Simulation summary

crystal & symmetry & case & theory & remark & result \\
\hline
body-centered cubic K & - & - & PBEsol + Boltzmann transport with electron-phonon scattering & the same calculation in r2SCAN missed its lab check on Hall coefficients for a constant mean free path & low-field Hall coefficient R$_0$ at T = 295 K -4.41 ×10⁻¹⁰ m³/C; phonon-limited Hall mobility μ$_H$ at 295 K 74 cm²/Vs \\
B2 CaCd & Pm-3m & - & r²SCAN + Boltzmann transport with electron-phonon scattering & this method missed its lab check on Hall coefficients for a constant mean free path & low-field Hall coefficient R$_0$ at T = 295 K 0.295 ×10⁻¹⁰ m³/C; phonon-limited Hall mobility μ$_H$ at 295 K 2.8 cm²/Vs \\
theta-Ni$_2$Si & - & r2SCAN-optimized geometry & LAK + Boltzmann transport with a constant mean free path & the same calculation in r2SCAN missed its lab check; the lattice has imaginary phonons at 295 K in one or more functionals & ordinary Hall effect (OHE) coefficient in a weak a-axis magnetic field at 295 K (negative for electrons) 0.510 ×10⁻¹⁰ m³/C; ordinary Hall coefficient R$_0$ in the low-field limit (T = 295 K, H ∥ c, negative for electrons) 1.23 ×10⁻¹⁰ m³/C; orientationally averaged weak-field ordinary Hall coefficient at 295 K 0.751 ×10⁻¹⁰ m³/C \\
hexagonal La$_2$RhSi$_3$ & P6/mmm & r2SCAN-optimized geometry & r²SCAN + Boltzmann transport with a constant relaxation time & this method missed its lab check on Hall coefficients for a constant mean free path & ordinary Hall effect (OHE) coefficient in a weak a-axis magnetic field at 295 K (negative for electrons) -1.49 ×10⁻¹⁰ m³/C; ordinary Hall coefficient R$_0$ in the low-field limit (T = 295 K, H ∥ c, negative for electrons) 32.5 ×10⁻¹⁰ m³/C; orientationally averaged weak-field ordinary Hall coefficient at 295 K 9.83 ×10⁻¹⁰ m³/C \\
NiHg4 & Im-3m & r2SCAN structure & LAK + Boltzmann transport with a constant mean free path & the same calculation in r2SCAN missed its lab check & low-field Hall coefficient R$_0$ at T = 295 K 7.54 ×10⁻¹⁰ m³/C \\
tetragonal YNi$_2$Ge$_2$ & I4/mmm & r2SCAN-optimized geometry & r²SCAN + Boltzmann transport with a constant mean free path & this method missed its lab check; the bands' parts of the mean Hall coefficient nearly cancel, so unequal scattering could change even its sign & ordinary Hall effect (OHE) coefficient in a weak a-axis magnetic field at 295 K (negative for electrons) 0.935 ×10⁻¹⁰ m³/C; ordinary Hall coefficient R$_0$ in the low-field limit (T = 295 K, H ∥ c, negative for electrons) -1.04 ×10⁻¹⁰ m³/C; orientationally averaged weak-field ordinary Hall coefficient at 295 K 0.277 ×10⁻¹⁰ m³/C \\
m-TaS$_3$ & - & r2SCAN-relaxed structure, b < a < c & r²SCAN + Boltzmann transport with a constant mean free path & this method missed its lab check; without dispersion, so weakly bound layers or chains may lie too far apart; a component's sign depends on the scattering that is assumed; so anisotropic that a polycrystal's value can lie far from the mean; numerically unsure, as it hardly conducts in one direction & orientationally averaged weak-field ordinary Hall coefficient at 295 K -26.7 ×10⁻¹⁰ m³/C \\
LaNi2Al3 & Cmcm & r2SCAN structure, axes c < b < a & PBEsol + Boltzmann transport with a constant mean free path & the same calculation in r2SCAN missed its lab check; the mean Hall coefficient's sign depends on the scattering that is assumed & ordinary Hall effect (OHE) coefficient in a weak a-axis magnetic field at 295 K (negative for electrons) 2.49 ×10⁻¹⁰ m³/C; weak-field ordinary Hall coefficient at 295 K with the magnetic field along the b axis 2.59 ×10⁻¹⁰ m³/C; ordinary Hall coefficient R$_0$ in the low-field limit (T = 295 K, H ∥ c, negative for electrons) -6.58 ×10⁻¹⁰ m³/C; orientationally averaged weak-field ordinary Hall coefficient at 295 K -0.502 ×10⁻¹⁰ m³/C \\
orthorhombic Y$_3$Rh$_2$Si$_3$ & Cmcm & structure optimized with r2SCAN, axes chosen so that c > b > a & PBEsol + Boltzmann transport with a constant relaxation time & the same calculation in r2SCAN missed its lab check on Hall coefficients for a constant mean free path; the mean Hall coefficient's sign depends on the scattering that is assumed & ordinary Hall effect (OHE) coefficient in a weak a-axis magnetic field at 295 K (negative for electrons) 2.58 ×10⁻¹⁰ m³/C; weak-field ordinary Hall coefficient at 295 K with the magnetic field along the b axis 1.45 ×10⁻¹⁰ m³/C; ordinary Hall coefficient R$_0$ in the low-field limit (T = 295 K, H ∥ c, negative for electrons) 4.70 ×10⁻¹⁰ m³/C; orientationally averaged weak-field ordinary Hall coefficient at 295 K 2.91 ×10⁻¹⁰ m³/C \\
orthorhombic La$_5$Ni$_2$Al$_3$ & Cmcm & r²SCAN geometry, b < c < a setting & LAK + Boltzmann transport with a constant relaxation time & the same calculation in r2SCAN missed its lab check on Hall coefficients for a constant mean free path; the mean Hall coefficient's sign depends on the scattering that is assumed & ordinary Hall effect (OHE) coefficient in a weak a-axis magnetic field at 295 K (negative for electrons) 1.88 ×10⁻¹⁰ m³/C; weak-field ordinary Hall coefficient at 295 K with the magnetic field along the b axis -4.47 ×10⁻¹⁰ m³/C; ordinary Hall coefficient R$_0$ in the low-field limit (T = 295 K, H ∥ c, negative for electrons) 0.871 ×10⁻¹⁰ m³/C; orientationally averaged weak-field ordinary Hall coefficient at 295 K -0.573 ×10⁻¹⁰ m³/C \\
BaPd2Bi2 & P21/m & r2SCAN structure, axes b < a < c & PBEsol + Boltzmann transport with a constant mean free path & the same calculation in r2SCAN missed its lab check; without dispersion, so weakly bound layers or chains may lie too far apart; so anisotropic that a polycrystal's value can lie far from the mean & orientationally averaged weak-field ordinary Hall coefficient at 295 K 1.77 ×10⁻¹⁰ m³/C \\
Pt5Ga3 & Cmmm & r2SCAN structure, axes c < a < b & HSE06 + Boltzmann transport with a constant mean free path & the same calculation in r2SCAN missed its lab check; the lattice has imaginary phonons at 295 K in one or more functionals; so anisotropic that a polycrystal's value can lie far from the mean & ordinary Hall effect (OHE) coefficient in a weak a-axis magnetic field at 295 K (negative for electrons) -3.42 ×10⁻¹⁰ m³/C; weak-field ordinary Hall coefficient at 295 K with the magnetic field along the b axis -2.91 ×10⁻¹⁰ m³/C; ordinary Hall coefficient R$_0$ in the low-field limit (T = 295 K, H ∥ c, negative for electrons) -2.02 ×10⁻¹⁰ m³/C; orientationally averaged weak-field ordinary Hall coefficient at 295 K -2.78 ×10⁻¹⁰ m³/C \\
tetragonal Pt$_3$Sb & I4/mmm & r2SCAN-optimized geometry & HSE06 + Boltzmann transport with a constant mean free path & the same calculation in r2SCAN missed its lab check; so anisotropic that a polycrystal's value can lie far from the mean & ordinary Hall effect (OHE) coefficient in a weak a-axis magnetic field at 295 K (negative for electrons) 19.9 ×10⁻¹⁰ m³/C; ordinary Hall coefficient R$_0$ in the low-field limit (T = 295 K, H ∥ c, negative for electrons) 9.07 ×10⁻¹⁰ m³/C; orientationally averaged weak-field ordinary Hall coefficient at 295 K 16.3 ×10⁻¹⁰ m³/C \\
rock-salt HfN & Fm-3m & r2SCAN structure & r²SCAN with spin–orbit coupling + Boltzmann transport with a constant mean free path & the same calculation in r2SCAN missed its lab check & low-field Hall coefficient R$_0$ at T = 295 K -1.12 ×10⁻¹⁰ m³/C \\
cubic Pt$_3$O$_4$ & Pm-3n & r2SCAN-optimized geometry & r²SCAN with spin–orbit coupling + Boltzmann transport with a constant relaxation time & the same calculation in r2SCAN missed its lab check on Hall coefficients for a constant mean free path & low-field Hall coefficient R$_0$ at T = 295 K 3.75 ×10⁻¹⁰ m³/C \\
hexagonal CaZnGe & P6$_3$/mmc & r2SCAN-optimized geometry & PBEsol + Boltzmann transport with a constant relaxation time & the same calculation in r2SCAN missed its lab check on Hall coefficients for a constant mean free path; the mean Hall coefficient's sign depends on the scattering that is assumed & ordinary Hall effect (OHE) coefficient in a weak a-axis magnetic field at 295 K (negative for electrons) 16.0 ×10⁻¹⁰ m³/C; ordinary Hall coefficient R$_0$ in the low-field limit (T = 295 K, H ∥ c, negative for electrons) 151 ×10⁻¹⁰ m³/C; orientationally averaged weak-field ordinary Hall coefficient at 295 K 60.8 ×10⁻¹⁰ m³/C \\
orthorhombic Ca$_3$Al$_2$Si$_2$ & Immm & structure optimized with r2SCAN, axes chosen so that c > b > a & HSE06 + Boltzmann transport with a constant relaxation time & the same calculation in r2SCAN missed its lab check on Hall coefficients for a constant mean free path; a component's sign depends on the scattering that is assumed; so anisotropic that a polycrystal's value can lie far from the mean & ordinary Hall effect (OHE) coefficient in a weak a-axis magnetic field at 295 K (negative for electrons) 2.28 ×10⁻¹⁰ m³/C; weak-field ordinary Hall coefficient at 295 K with the magnetic field along the b axis -0.717 ×10⁻¹⁰ m³/C; ordinary Hall coefficient R$_0$ in the low-field limit (T = 295 K, H ∥ c, negative for electrons) 4.29 ×10⁻¹⁰ m³/C; orientationally averaged weak-field ordinary Hall coefficient at 295 K 1.95 ×10⁻¹⁰ m³/C \\
trigonal SrAl$_2$Ge$_2$ & P-3m1 & r2SCAN-optimized geometry & HSE06 + Boltzmann transport with a constant mean free path & the same calculation in r2SCAN missed its lab check; its Fermi surface is small, so slight doping could change this greatly; it has a gap, or nearly one, in some functional, so may be no metal; it may really have a gap in this method; the mean Hall coefficient's sign depends on the scattering that is assumed; so anisotropic that a polycrystal's value can lie far from the mean & ordinary Hall effect (OHE) coefficient in a weak a-axis magnetic field at 295 K (negative for electrons) -79.7 ×10⁻¹⁰ m³/C; ordinary Hall coefficient R$_0$ in the low-field limit (T = 295 K, H ∥ c, negative for electrons) -51.8 ×10⁻¹⁰ m³/C; orientationally averaged weak-field ordinary Hall coefficient at 295 K -70.4 ×10⁻¹⁰ m³/C \\
tetragonal KCu$_4$S$_3$ & P4/mmm & r2SCAN-optimized geometry & LAK + Boltzmann transport with a constant mean free path & the same calculation in r2SCAN missed its lab check; so anisotropic that a polycrystal's value can lie far from the mean & ordinary Hall effect (OHE) coefficient in a weak a-axis magnetic field at 295 K (negative for electrons) 11.4 ×10⁻¹⁰ m³/C; ordinary Hall coefficient R$_0$ in the low-field limit (T = 295 K, H ∥ c, negative for electrons) 6.80 ×10⁻¹⁰ m³/C; orientationally averaged weak-field ordinary Hall coefficient at 295 K 9.87 ×10⁻¹⁰ m³/C \\
hexagonal NbReSi & P-62m & r2SCAN-optimized geometry & r²SCAN + Boltzmann transport with a constant relaxation time & this method missed its lab check on Hall coefficients for a constant mean free path; so anisotropic that a polycrystal's value can lie far from the mean & ordinary Hall effect (OHE) coefficient in a weak a-axis magnetic field at 295 K (negative for electrons) -2.90 ×10⁻¹⁰ m³/C; ordinary Hall coefficient R$_0$ in the low-field limit (T = 295 K, H ∥ c, negative for electrons) -3.34 ×10⁻¹⁰ m³/C; orientationally averaged weak-field ordinary Hall coefficient at 295 K -3.05 ×10⁻¹⁰ m³/C \\
CuAu3 & Pm-3m & r2SCAN structure & LAK + Boltzmann transport with a constant mean free path & the same calculation in r2SCAN missed its lab check & low-field Hall coefficient R$_0$ at T = 295 K -0.699 ×10⁻¹⁰ m³/C \\
tetragonal Pd$_5$TlP & P4/mmm & r2SCAN-optimized geometry & PBEsol + Boltzmann transport with a constant mean free path & the same calculation in r2SCAN missed its lab check; the mean Hall coefficient's sign depends on the scattering that is assumed & ordinary Hall effect (OHE) coefficient in a weak a-axis magnetic field at 295 K (negative for electrons) -3.42 ×10⁻¹⁰ m³/C; ordinary Hall coefficient R$_0$ in the low-field limit (T = 295 K, H ∥ c, negative for electrons) 6.35 ×10⁻¹⁰ m³/C; orientationally averaged weak-field ordinary Hall coefficient at 295 K -0.162 ×10⁻¹⁰ m³/C \\
orthorhombic YCoGe$_2$ & Cmcm & DFT-r2SCAN optimised structure, c$_0$ < a$_0$ < b$_0$ & HSE06 + Boltzmann transport with a constant relaxation time & the same calculation in r2SCAN missed its lab check on Hall coefficients for a constant mean free path; so anisotropic that a polycrystal's value can lie far from the mean & ordinary Hall effect (OHE) coefficient in a weak a-axis magnetic field at 295 K (negative for electrons) 2.54 ×10⁻¹⁰ m³/C; weak-field ordinary Hall coefficient at 295 K with the magnetic field along the b axis 0.714 ×10⁻¹⁰ m³/C; ordinary Hall coefficient R$_0$ in the low-field limit (T = 295 K, H ∥ c, negative for electrons) 0.188 ×10⁻¹⁰ m³/C; orientationally averaged weak-field ordinary Hall coefficient at 295 K 1.15 ×10⁻¹⁰ m³/C \\
tetragonal Hf$_2$Si & I4/mcm & - & r²SCAN + Boltzmann transport with electron-phonon scattering & this method missed its lab check on Hall coefficients for a constant mean free path; so anisotropic that a polycrystal's value can lie far from the mean & ordinary Hall effect (OHE) coefficient in a weak a-axis magnetic field at 295 K (negative for electrons) 2.30 ×10⁻¹⁰ m³/C; ordinary Hall coefficient R$_0$ in the low-field limit (T = 295 K, H ∥ c, negative for electrons) 27.8 ×10⁻¹⁰ m³/C; orientationally averaged weak-field ordinary Hall coefficient at 295 K 10.8 ×10⁻¹⁰ m³/C; phonon-limited Hall mobility at 295 K from direction-averaged transport coefficients 48 cm²/Vs \\